Computed values

With RPBE//rev-vdW-DF2, we obtain for the reaction IrF2* + H* → IrF* + HF* on Si-terminated IrSi(011) (axes b < a < c) precovered with 10.2 F per nm² (1.57 nm² cell) (remark: the layer has a lower arrangement that the search missed; the surface itself rearranges; the search may have missed a lower arrangement of the layer; may include a further rebuilding of the surface; the clean surface's value is doubtful) a difference in gas-referenced transition-state energy between the covered and clean surfaces (covered − clean) of 1.96 eV.
Calculations on SiH₂I₂(a) → SiH₂I(a) + I(a) on Si-terminated NbSi₂(10-12) predosed to a coverage of 16.3 F atoms/nm² (1.53 nm² cell) with rev-vdW-DF2 (remark: this method missed its lab check on clean surfaces' barriers; the layer has a lower arrangement that the search missed; the surface itself rearranges; the layer rearranges into a higher form than its reference, and a lower one may exist; may include a further rebuilding of the surface; only an estimate, as no saddle converged; it binds differently on the clean surface) yield a difference in gas-referenced transition-state energy between the covered and clean surfaces (covered − clean) of 3.50 eV.
With optB88-vdW//rev-vdW-DF2, we obtain for the reaction Ru(C2H5)Cp(CO)2* → Ru(C2H5)(CO)2* + (Cp)* on Ru(10-15) precovered with 8.9 NH per nm² (1.69 nm² cell) (remark: the same calculation in rev-vdW-DF2 missed its lab check on clean surfaces' barriers; the barrier may be too high, as the path starts above the reactants' lowest state; only an estimate, as no saddle converged; it binds differently on the clean surface; the clean surface's value is doubtful) a difference in gas-referenced transition-state energy between the covered and clean surfaces (covered − clean) of 3.64 eV.
With RPBE//rev-vdW-DF2, we obtain for the reaction Rh(hfac)(CO)2* + O* → Rh(CF3C(O)CC(CF3)O)(CO)2* + OH* on Rh(111) precovered with 7.6 O per nm² (1.57 nm² cell, hfac: hexafluoroacetylacetonate) (remark: the layer has a lower arrangement that the search missed; the barrier may be too high, as the path starts above the reactants' lowest state; the layer rearranges into a higher form than its reference, and a lower one may exist; the search may have missed a lower arrangement of the layer; the clean surface's cell may differ in width) a difference in gas-referenced transition-state energy between the covered and clean surfaces (covered − clean) of 3.54 eV.